Computed values

Al2NaS3I (Cm, #8), (001) plane strained biaxially by -1.5%
functional: mBEEF
remark: doubtful: the cell may not be fully relaxed
average volume per atom: 26 Å^3/atom

Al2GaBP4 (Pmm2, #25), P = 4.5 GPa
functional: HSE06
average volume per atom: 17 Å^3/atom

thallium vanadium oxide (Tl3VO4) (Imm2, #44)
functional: r²SCAN
average volume per atom: 20 Å^3/atom

barium magnesium calcium selenide (Ba2MgCaSe4) (P2/m, #10)
functional: PBEsol
average volume per atom: 29 Å^3/atom

Zr2Cu4SiGe3 (Amm2)
functional: r2SCAN+SOC
average volume per atom: 15 Å^3/atom

indium selenide (In2Se) (P-3m1, #164)
functional: LDA
average volume per atom: 26 Å^3/atom

V-Pt-Ag compound VPt2Ag (P4/mmm, #123)
functional: r²SCAN
average volume per atom: 15 Å^3/atom

calcium silver selenide (CaAg2Se2) (P-3m1, #164)
functional: PBEsol
average volume per atom: 22 Å^3/atom